First-principles data

crystal; space group; case; method; remark; ΔE_sub [eV]
WPt₆Cu; P4/mmm; Pd_Pt defect (next to 4 Cu and 8 Pt), 1/24 substitution; r²SCAN; -; 0.0
B2 NiAl; Pm3̄m; W_Al defect, 1/16 substitution; DFT-LDA; doubtful: it includes the strain energy of another functional's geometry; 2.5
CsMnAs; P4/nmm; Al_Mn defect, 1/8 substitution; HSE; doubtful: it includes the strain energy of another functional's geometry; -1.1
WMoC₂; Imm2; Se_C defect (next to 4 Mo and 2 W), 1/16 substitution; HSE; -; 2.8
In₄Ga₃P₆As; R3m; Ge_P defect (site 1 of 6), 1/18 substitution; HSE; doubtful: it includes the strain energy of another functional's geometry; 1.6
CaAgRhH₆; F4̄3m; Ni_Rh defect, 1/4 substitution; PET-OMat-S (machine-learned potential); -; 1.5
Hf4Zr3C7; Cm; N substituting for C (site 4 of 7), 1 in 21; r²SCAN; -; -2.2
Ca₂Zn₄GeSi₃; C222; As_Si defect (5-fold site), 1/9 substitution; PET-OMat-S (machine-learned potential); -; -0.4
beta-SeO₂; -; Ti_Se defect (site 2 of 2), 1/8 substitution; SevenNet-0 (machine-learned potential); doubtful: it includes the strain energy of another functional's geometry; -6.5
θ-TaN; -; Al_Ta defect, 1/18 substitution; GGA-PBEsol; -; 2.7
Mg₂HgS₃; Fdd2; Ga_Hg defect, 1/4 substitution; r²SCAN; -; 0.1
Ba₂Pt₃Ga; Pmm2; Si_Ga defect, 1/4 substitution; GGA-PBEsol; -; -0.4
BaMg8Al4; I4/mmm; Ca substituting for Mg (10-fold site), 1 in 32; SevenNet-0 (machine-learned potential); -; -0.1
2H-NbSe2; P63/mmc; S substituting for Se, 1 in 16; revTPSS; doubtful: it includes the strain energy of another functional's geometry; -0.3
MgSiO3 post-perovskite; Cmcm; As substituting for Mg, 1 in 6; GGA-PBEsol; -; 7.3
IrBi₃O₇; Cmcm; Se_Bi defect (4-fold site), 1/12 substitution; r²SCAN; doubtful: the cell's symmetry or starting geometry may have kept it from a lower structure; 3.3
β-WB; Cmcm; Ga_B defect, 1/14 substitution; SOGGA; -; 3.3
Ti2InN; P63/mmc; Mg substituting for Ti, 1 in 16; DFT-LDA; doubtful: it includes the strain energy of another functional's geometry; 1.6
Ag₃PS₄; Pmn2₁; substitutional vanadium impurity at the phosphorus site, 1/4 substitution; r2SCAN+SOC; -; -1.8
La₃In₅; Cmcm; Sn_In defect (site 3 of 3), 1/20 substitution; GGA-PBEsol; -; -0.6
Zr₂Pd₉Al; P4/mmm; Hf_Zr defect, 1/4 substitution; mBEEF; doubtful: it includes the strain energy of another functional's geometry; -0.2
Au₂Zn₃Sn₂; P6₃/mmc; Ga_Au defect (11-fold site), 1/12 substitution; HSE; doubtful; 0.9
InGaZnO4; R3m; Hf substituting for Zn, 1 in 4; r²SCAN; -; -1.9
CdAs₂; I4₁22; Pt_As defect, 1/16 substitution; HSE; doubtful: it includes the strain energy of another functional's geometry; 1.5
SrAg₂SnS₃Se; P1; Bi_Sn defect, 1/4 substitution; GGA-PBEsol; -; 1.0
Ca4LuB3O10; Cm; Si substituting for B (site 2 of 2), 1 in 6; r2SCAN+D3(BJ)-ATM; -; 2.3
Ti₆Ir₇Al₁₆; Fm3̄m; Cd_Al defect (13-fold site), 1/16 substitution; r2SCAN+D3(BJ)-ATM+SOC; -; 1.9
CoCrO4; C2/c; V substituting for Cr, 1 in 6; r²SCAN; doubtful: the cells may be in different spin or electronic states, so their differences needn't come from the stated change; -1.1
stannite Cu₂HgGeS₄; -; O_S defect, 1/16 substitution; HSE; doubtful: it includes the strain energy of another functional's geometry; -0.5
NbW2Mo; F-43m; Ti substituting for W (next to 4 Mo and 4 W), 1 in 16; HSE; -; 0.1
delta-WN; -; Bi_W defect, 1/18 substitution; r²SCAN; -; 3.4
CaY2O4; Cmcm; Hf substituting for Y, 1 in 8; GGA-PBEsol; -; 0.9